{"formula": "PuAcLi₂F₈", "sg": "I-4", "xc": "HSE06", "calculated band gap E_g [eV]": 3.72}
{"formula": "AgAs₂O₆", "sg": "C2/c", "xc": "HSE06", "calculated band gap E_g [eV]": 1.88}
{"formula": "Sn₃Pd₄NiSr₂", "sg": "P-4m2", "xc": "HSE06", "calculated band gap E_g [eV]": 0.00}
{"formula": "Mn2TeSe3", "sg": "Pm", "xc": "HSE06", "calculated band gap E_g [eV]": 0.00}
{"formula": "ZrNbO4", "sg": "P21/c", "xc": "r2SCAN", "calculated band gap E_g [eV]": 0.00}
{"formula": "PN2H", "sg": "P2/c", "xc": "r2SCAN", "calculated band gap E_g [eV]": 5.50}
{"formula": "PtO (platinum monoxide)", "sg": "P4₂/mmc", "xc": "HSE06", "calculated band gap E_g [eV]": 1.03, "observed": "PtO (phase not stated): band gap 1.3 eV (anodic passive film on the metal)"}
{"formula": "UAc₂Tl₂S₆", "sg": "C2/m", "xc": "r2SCAN+rVV10", "calculated band gap E_g [eV]": 0.91}
{"formula": "CsPb2TiCl8", "sg": "P-1", "xc": "r2SCAN+U+rVV10", "calculated band gap E_g [eV]": 1.69}
{"formula": "CuZn2SeO6", "sg": "C2/c", "xc": "HSE06", "calculated band gap E_g [eV]": 2.74}
{"formula": "ScAgSe₂", "sg": "Cm", "xc": "r2SCAN", "calculated band gap E_g [eV]": 0.72}
{"formula": "Ag3GeS4", "sg": "Pmn21", "xc": "HSE06", "calculated band gap E_g [eV]": 0.00}
{"formula": "YBO₂Te", "sg": "Cmc2₁", "xc": "HSE06", "calculated band gap E_g [eV]": 2.07}
{"formula": "Sr₂CN₂Cl₂", "sg": "C2/m", "xc": "GW (G₀W₀@r2SCAN)", "calculated band gap E_g [eV]": 6.58}
{"formula": "La2Mg3Co2Al", "sg": "Cm", "xc": "r2SCAN", "calculated band gap E_g [eV]": 0.00}
{"formula": "SrAs₂O₆", "sg": "P-31m", "xc": "HSE06", "calculated band gap E_g [eV]": 5.60}
{"formula": "KAg2BiCl6", "sg": "R3", "xc": "r2SCAN+rVV10", "calculated band gap E_g [eV]": 3.00}
{"formula": "Au4PbP10", "sg": "R3m", "xc": "HSE06", "calculated band gap E_g [eV]": 0.66}
{"formula": "NiMgGeO₄", "sg": "Imma", "xc": "HSE06", "calculated band gap E_g [eV]": 4.17}
{"formula": "ZnCd₂O₃", "sg": "Imm2", "xc": "HSE06", "calculated band gap E_g [eV]": 1.26}
{"formula": "VFeMg₆O₈", "sg": "Cmmm", "xc": "HSE06", "calculated band gap E_g [eV]": 2.55}
{"formula": "Zr₆Cs₄BBr₁₇", "sg": "P-42₁m", "xc": "HSE06", "calculated band gap E_g [eV]": 1.63}
{"formula": "PrKTe₄", "sg": "P4/nbm", "xc": "HSE06", "remark": "4f levels left out", "calculated band gap E_g [eV]": 0.79}
{"formula": "SnRh₄Y", "sg": "F-43m", "xc": "r2SCAN", "calculated band gap E_g [eV]": 0.00}
{"formula": "PaCmO₄", "sg": "R-3m", "xc": "r2SCAN", "calculated band gap E_g [eV]": 2.30}
{"formula": "ZrHfCCl₂", "sg": "P3m1", "xc": "HSE06", "calculated band gap E_g [eV]": 0.00}
{"formula": "SnBaTe₃", "sg": "C2/m", "xc": "r2SCAN+rVV10", "calculated band gap E_g [eV]": 0.70}
{"formula": "ReCr₂O₆", "sg": "P4₂/mnm", "xc": "HSE06", "calculated band gap E_g [eV]": 1.37}
{"formula": "YLiOTe", "sg": "P4/nmm", "xc": "HSE06", "calculated band gap E_g [eV]": 2.35}
{"formula": "ScBi₃O₇", "sg": "C222₁", "xc": "GW (G₀W₀@HSE06)", "calculated band gap E_g [eV]": 0.26}
{"formula": "PbTiO₃ (PTO)", "sg": "C2/c", "xc": "HSE06", "calculated band gap E_g [eV]": 3.85}
{"formula": "MnCdKBr₅", "sg": "C2/c", "xc": "HSE06", "calculated band gap E_g [eV]": 3.84}